Simulation summary

At the PBE0-D3(BJ)//ωB97X-D3(BJ) level, the gas-phase dissociative electron attachment e⁻ + EtPO3H2 → CH3CH2PO2OH + H⁻ (parent molecule: ethylphosphonic acid) (remark: not checked against measurements) shows a thermochemical onset at 0 K of 4.01 eV.
According to r²SCAN, Ru3Al2B2 [Cmmm] (structure optimized with r2SCAN, axes chosen so that b > a > c) has a ballistic conductance per unit area across the (111) plane of 0.554 ×10¹⁵ S/m².
At the rev-vdW-DF2//r²SCAN+rVV10 level, the reaction aniline → NHPh* + H* (by N-H scission, on the surface's metal atoms) on bare tetragonal W2N(001), of the β-Mo2N type (1.46 nm² cell) (remark: not checked against measurements; its electronic state is in doubt; the slab has a lower form) shows an adsorbed-product state energy with respect to the isolated reactants of -3.39 eV.
According to GGA-PBEsol, Hf0.5Zr0.5O2 + 12.5 at.% Bi (cation basis), orthorhombic Pbca, antipolar, with 3.12% of O sites empty to balance the dopant charge (zero stress, one Hf14Zr14Bi4O62 special quasirandom structure (SQS)) (remark: not checked against measurements) has a short lattice constant of the pseudocubic cell of 5.063 Å, an intermediate pseudo-cubic cell parameter of 5.133 Å and a longest pseudocubic axis of 5.272 Å.
According to a collision-limit estimate on ωB97M(2)//PBE0-D3(BJ), the gas-phase reaction MoOCl3 → MoCl3 + O (remark: not checked against measurements) has a common logarithm of an upper bound on the high-pressure-limit rate constant in s⁻¹ at 200 °C of -50.7, a common logarithm of an upper bound on the high-pressure-limit rate constant in s⁻¹ at 300 °C of -38.9 and a common logarithm of an upper bound on the high-pressure-limit rate constant in s⁻¹ at 400 °C of -30.7.
According to HSE06 ΔSCF on r²SCAN+rVV10 geometries, a Hf atom (in ClH4HfN2; bonded to 2 N and Cl, and to 4 N of the surface) of the adsorbed product of the step N-HfCl2(NH2)* + NH3 → N-HfCl(NH2)2* + HCl (earlier: HfCl4 binds at N-H and loses Cl as HCl, then NH3 replaces the grafted group's Cl with NH2, releasing HCl) on β-Si3N4(0001) with 6.0 NH2 and 6.0 NH per nm² (coverage 0.67 per nm²) (remark: its lab check passed, but had no case like this; its calibration, in a metal, may not carry over; the product may have lower forms; less sure for a transition metal in a compound) has a Hf 4f7/2 binding energy (referenced to the vacuum level of the adsorbate-free surface, calibrated to one measured line) of 19.43 eV.
At the LDA level, Nd/Ta co-substituted anatase TiO2 with 1 Nd and 1 Ta on the Ti sublattice per 8 f.u. (lowest-energy configuration found, zero stress, space group P1, axes of the ideal anatase cell with a ≤ b) (remark: the same calculation in PBEsol on the r2SCAN+rVV10 structure missed its lab check) shows an aa component of the electronic dielectric tensor of 6.18, a high-frequency dielectric constant along b of 6.05 and a clamped-ion dielectric constant in the c direction of 5.53.
At the ωB97X-D3(BJ) level, gaseous RhOBr (name: bromooxorhodium) shows a Rh Hirshfeld charge of 0.49 e, an O Hirshfeld charge of -0.25 e, a Br Hirshfeld charge of -0.24 e, a Hirshfeld spin population on the Rh atom of 1.27, a Hirshfeld spin population on the O atom of 0.68 and a Hirshfeld spin population on the Br atom of 0.04.
At the PBEsol on HSE06 geometries level, the model's only O atom bonded to four Zn in the amorphous InGaZnO4 in a stack of amorphous SiO2 on amorphous InGaZnO4 (remark: atoms' shifts narrowly missed their lab check; one small model of the interface) shows an initial-state O 1s BE shift vs. the mean BE inside a-InGaZnO4 of 0.14 eV.
At the ωB97M-V//ωB97X-D3(BJ) level, gaseous Mo(OH)3 (name: trihydroxomolybdenum) (remark: the doublet is spin-contaminated, so the true gap may differ much) shows an electronic energy of the S = 1/2 state relative to the S = 3/2 state of 0.56 eV.
According to ωB97M-V//ωB97X-D3(BJ), the gas-phase DEA reaction IrCl2Br2 + e⁻ → IrCl2Br⁻ + Br (remark: not checked against measurements; a ground state's spin is unsure) has a thermochemical onset at 0 K of -1.95 eV.
According to r²SCAN, an In atom (bonded to 5 O at 2.06 to 2.41 Å) in amorphous InGaZnO4 of low density (5.53 g/cm³) (defect-free, quenched sample 7) (remark: such values missed their lab check, which had only other elements; a learned potential made the glass) has a ¹¹⁵In C_Q of 132 MHz and an asymmetry parameter of the nuclear quadrupole interaction of 0.86.
At the r²SCAN level, an O atom (bonded to 2 Ga and 1 Zn at 1.84 to 2.03 Å) in amorphous Ga-Zn-O with Ga:Zn = 2:1 (defect-free, melt-quenched sample 1) (remark: such values missed their lab check; a learned potential made the glass) shows an electric quadrupole coupling constant C_Q of the O-17 nucleus of 5.44 MHz and an asymmetry parameter of the nuclear quadrupole interaction of 0.83.
According to PBEsol on r²SCAN geometries, hydrogen interstitial at an intrinsic-type stacking fault with (111) fault plane in aluminium nitride (AlN) [F-43m] (defect charge of +1) (remark: not checked against measurements) has a minimum segregation energy over sites in the planar fault, for the side of the polar fault on which the defect has the lower energy, negative if bound to the fault of 0.183 eV and a dopant segregation energy at the most favorable site near the fault, taken from the side of the polar fault with the lower dopant energy, negative values meaning segregation is favored of 0.007 eV.
At the r²SCAN+rVV10 level, the reaction [C4H12NSi]* + Ru(acac)2(CO)2 → [C4H12NSi]Ru(acac)2(CO)* + CO (Ru(acac)2(CO)2 = bis(acetylacetonato)dicarbonylruthenium) at a full inhibitor layer of bis(dimethylamino)dimethylsilane (bound by SiMe2(NMe2)2 + H* → SiC4H12N* + C2H7N; 2.1 per nm²), less one molecule per cell, on non-crystalline SiO2 with 4.1 surface OH groups per square nanometer (1.45 nm² of surface per supercell) (remark: one patch of a glass that a learned potential made; the reference layer relaxed to a lower form; the slab has a lower form) shows a Bader charge of the reacting N atom at the transition state of -1.39 e, a Bader charge of the reacting Ru atom at the transition state of 1.34 e and a Bader charge of the reacting C atom at the transition state of 1.16 e.
At the r²SCAN level, an O vacancy near the interface of amorphous Al2O3 on amorphous InGaZn4O7 (2.6 Å into the amorphous InGaZn4O7 from interface 2, total charge 0, reaction: the O vacancy + H2 → 2 H on its cations) (remark: one path at one site in one model; the start differs between HSE06 and r2SCAN; only H's modes are counted; not checked against measurements) shows a ΔE_ZPE‡ (forward, H) of -0.125 eV, a change in forward barrier height due to zero-point energy, deuterated of -0.088 eV, a zero-point contribution to the barrier of the back reaction with hydrogen of -0.059 eV, a ZPVE correction to the reverse reaction barrier with D of -0.042 eV, a ZPE(final state) − ZPE(initial state), H isotope of -0.066 eV and a ZPE(final state) − ZPE(initial state), D isotope of -0.046 eV.
At the r²SCAN level, the bcc Mo(110) / 3 atomic planes of Ta-terminated rock-salt TaN(111) / hcp Ru(0001) junction (bottom-up layer order, 10:9:12 surface meshes in the common cell, largest strain 2.5%, in-plane misorientation of close-packed rows 0° between layers 1 and 2 and 29° between layers 2 and 3) (remark: an idealized interface) shows a lower Mo/TaN interfacial interlayer spacing of 2.31 Å, a shortest interfacial Mo-N distance, bottom Mo to TaN of 3.63 Å and a shortest interfacial Mo-Ta distance, bottom Mo to TaN of 2.72 Å.
At the LDA level, polar orthorhombic (Pca21) Hf0.5Zr0.5O2 with Mg on 3.12% of the cation sites and compensating vacancies on 1.56% of the O sites ((001) film, in-plane biaxial strain +2%, a single quasi-random Zr16Hf15MgO63 configuration) (remark: not checked against measurements) shows an average clamped static dielectric constant of 24.7, a low-frequency dielectric constant along the growth direction at constant strain of 25.1, a mean electronic dielectric constant of 5.25, a low-frequency dielectric constant along [100], the long axis, at constant strain of 21.2, an ε22^S (static) of 27.6 and an εcc(0) at fixed strain, c being the polar axis of 25.1.
According to HSE06 ΔSCF on r²SCAN+rVV10 geometries, an Al atom (in C4H10AlO; bonded to O and C, and to 2 O of the surface) of the adsorbed product of the step O-H* + AlMe2(OiPr) → O-AlMe(OiPr)* + CH4 on hydroxylated α-Al2O3 (0001) facet with bridge-bonded OH at a surface concentration of 15.3/nm² (at a coverage of 0.73/nm²) (remark: not checked against measurements; the product may have lower forms) has an Al 2p3/2 core-level shift relative to Al bonded to O and 2 C in gas-phase AlMe2(OiPr) of -2.09 eV.
According to transition-state theory on optB88-vdW//r²SCAN+rVV10, the reaction Hf(NMe2)4 → Hf(NMe2)3* + NMe2* (Hf(NMe2)4 = tetrakis(dimethylamido)hafnium) on clean W(110) (1.13 nm² surface unit cell, gas-phase pressure of 10 Pa) (remark: r2SCAN+rVV10 missed its lab check on sticking probabilities; a higher saddle may lie on the way; with estimated vibrations) has a log10 of the rate constant from the adsorbed state in s⁻¹ at 250 °C of 9.0.
At the PBEsol Born charges level, the cell's unreacted Ge-H bonds (9, held in place) around the step SiH3* → SiH* + H2(g) (at two bonded surface atoms (Ge-SiH3 and Ge-H)) on otherwise H-covered Ge(110) (1.4 nm² cell) (remark: not checked against measurements; the product may have lower forms; rough, from few k-points) shows a total IR absorption intensity of these bonds' stretches in the step's product state (E-field along the surface normal) of 104 km/mol.
According to r²SCAN+rVV10, the reaction OH* → O* + H* (ligand's decomposition on a metal; following H2O → OH* + H) on clean Ir(111) (slab model with a 1.02 nm² lateral cell) has a change in activation barrier due to zero-point energy of -0.18 eV and a zero-point energy correction to the reaction energy of -0.10 eV.
At the transition-state theory on PBEsol with r²SCAN+rVV10's prefactor level, isolated Ir_ad on Cu(110) (biaxial tension, ε = 1.5%) (remark: not checked against measurements; the adatom is metastable, as it's lower once it enters or rearranges the surface; the prefactor is assumed, and may be tenfold off) shows a per-path rate constant for adatom exchange with a surface atom at 25 °C of 7.6e+06 s⁻¹, a per-path rate constant for adatom exchange with a surface atom at 100 °C of 9.3e+07 s⁻¹, a per-path rate constant for adatom exchange with a surface atom at 250 °C of 1.6e+09 s⁻¹ and a per-path rate constant for adatom exchange with a surface atom at 400 °C of 8e+09 s⁻¹.
At the transition-state theory on rev-vdW-DF2//r²SCAN+rVV10 level, the reaction [C2H5O]* + Ru(tmm)(CO)3 → [C2H5O]Ru(tmm)(CO)2* + CO (Ru(tmm)(CO)3 = tricarbonyl(trimethylenemethane)ruthenium) at a full inhibitor layer of ethanol (bound by EtOH → C2H5O* + ½ H2; 5.7 per nm²), less one molecule per cell, on clean Ru(0001) (1.57 nm² surface unit cell, gas-phase pressure of 10 Pa) (remark: not checked against measurements; from a constrained structure, not a true saddle; the top may be a constrained point on the way into the layer; with estimated vibrations) shows an activation energy of the reaction from the adsorbed state, from the local Arrhenius slope at 250 °C of 0.58 eV, a log10 of the rate constant from the adsorbed state in s⁻¹ at 250 °C of 6.5, a base-10 logarithm of the reverse rate coefficient in s⁻¹ at 250 °C of 2.7 and a log10 of the reactive uptake coefficient at 250 °C of -8.9.